Simulation summary

| crystal | space group | system | theory | result |
|---|---|---|---|---|
| Cd2Zn4S5Te | P3 | on the lattice of Mg2Zn4S5Te | r2SCAN | electron effective mass 0.18 m_0 |
| Ti3NbSi2 | Cmcm | - | OFR2 | DOS near E_F (about ±0.4 eV) 0.596 states/eV per atom |
| PtNi7 | P-6m2 | +2.4% biaxial strain in the (0001) plane | PBEsol+DMFT | largest persistent d-electron local moment in the paramagnet 0.462 μB; largest instantaneous d-shell magnetic moment 1.053 μB; effective mass enhancement 2.372 |
| intermetallic CoNi5In2 | I4/mmm | - | AM05 | DOS near E_F (about ±0.2 eV) 1.125 states/eV per atom; spin polarization near the Fermi level -67.89 %; largest on-site spin moment 1.350 μB |